At the PBE0@PBE level, Zr2HfSiO8 (Cmmm) shows a calculated largest Eg near the Fermi energy of 5.117 eV and a calculated E_LUMO − E_HOMO of 5.117 eV.

According to PBE+D3(BJ), an As substitutional on S (site 2 of 4) in ordered In0.25Ga0.75S (P3m1) (1/16 substitution) has a calculated largest Eg near the Fermi energy of 0.939 eV and a calculated E_LUMO − E_HOMO of 0.000 eV.

At the MS2 level, SnSi7 (P-43m) shows a calculated largest Eg near the Fermi energy of 0.668 eV and a calculated E_LUMO − E_HOMO of 0.668 eV.

According to HSE06@PBE, BiSbSeTe2 (P1) has a calculated largest Eg near the Fermi energy of 0.353 eV and a calculated E_LUMO − E_HOMO of 0.353 eV.